First-principles data

We ran hybrid DFT (HSE06) on a gold-on-palladium substitution (13-fold site) in Zr3Pd2Zn in P4mm, #99 (substitution level 1/8) and found that its substitution energy E_sub is 0.49 eV. We ran r²SCAN+SOC on the (100) face of ScPd7Ge2 in I4/mmm, #139 (film 8.0 angstroms in thickness) (remark: doubtful: it includes the strain energy of another functional's geometry) and found that its E_surf is 1.50 J m-2. When the (11-20) surface of HfTaSi2C4 in P3m1 (8.1 Å film) is calculated with r²SCAN+SOC, the calculated energy gap is 0.00 eV. When a neutral copper interstitial in Ag8Cu in P-3m1, #164 (36-atom simulation cell) is calculated with optPBE-vdW, the average DOS within approximately ±0.4 eV of the Fermi level is 0.277 states/eV per atom. We ran DFT (LDA) on a slab cut parallel to the (11-20) plane of Y2PtTe (thickness: approx. 10 Å, indexing: ordered cell, substitution: Sn for outermost Pt) and found that its E_vac − E_F is 3.74 eV. When Ba3Sr2CaPd3Ag3 in C2, #5 is calculated with r²SCAN+D3(BJ), the atomic volume is 29.7 Å3/atom. We ran DFT-PBEsol on ordered Sn0.25Ge0.75 in C2, #5 and found that its enthalpy of formation is 0.03 eV atom⁻¹. When Si substituting for As (site 2 of 4) in Ga3Al4N3As4 in Imm2 (25% Si) is calculated with r²SCAN-L (remark: doubtful), the average DOS within approximately ±0.4 eV of the Fermi level is 0.159 states/eV per atom. We ran hybrid DFT (HSE06) on a slab cut parallel to the (001) plane of La2Rh2Zn (thickness: approx. 12 Å, indexing: ordered cell, substitution: Pt for outermost Rh) and found that its E_vac − E_F is 3.60 eV. We ran DFT (r2SCAN) on the (110) surface of Mg5PdCu4 in P4/mmm (8.8 Å film) and found that its E_vac − E_F is 3.86 eV. When Pb substituting for P (3-fold site) in MgP2 in Cmce (1 in 48) is calculated with MS1, the calculated highest occupied to lowest unoccupied eigenvalue gap is 0.136 eV. We ran HISS on the (110) surface of Co4ZnGa3 in P4/mmm (10.0 Å film) and found that its average DOS within approximately ±0.2 eV of the Fermi level is 0.298 states/eV per atom. When the (100) face of ZrAu3 in Pmmn, #59 (film 12.0 angstroms in thickness) is calculated with DFT (r2SCAN), the average nearest-neighbor distance is 2.836 Å, the extent of the slab's atomic coordinates along the surface normal is 9.822 Å and the minimum interatomic distance is 2.787 Å. We ran PET-OMat-S (machine-learned potential) on the (11-20) face of lead monotelluride in P63/mmc, #194 (film 13.5 angstroms in thickness) and found that its E_surf is 0.23 J m-2. When neutral gallium on the selenium site (site 3 of 3) in ordered In0.75Ga0.25Te0.25Se0.75 in Pmn21, #31 (vs. pure elements, 32 atoms/cell) is calculated with PET-OMat-S+D3(BJ) (machine-learned potential), the ΔE_f is 2.78 eV. We ran DFT (r2SCAN) on the (11-20) surface of YNi4Ga2Al in R-3m (8.0 Å film) and found that its E_vac − E_F is 4.39 eV.